* CdSc8S4 in I4/m: DFT (r2SCAN) incompressibility 79 GPa
* orthorhombic KAuS in #63: HSE06 with spin-orbit coupling E_inv (HSE06, negative for inverted bands) 3.16 eV, energy gap Eg from HSE06 with spin-orbit interaction 2.94 eV, HSE06 topological band gap 0.00 eV
* La9Pb3C2 in P-3m1: DFT (r2SCAN) density 7.53 g/cc, energy relative to competing phases 0 meV per atom, cohesive energy Ec 4.78 eV per atom, electronic density of states at the Fermi level N(EF) 0.77 per eV per atom
* cubic BaPdGa in #198: DFT (r2SCAN) E_f -0.70 eV per atom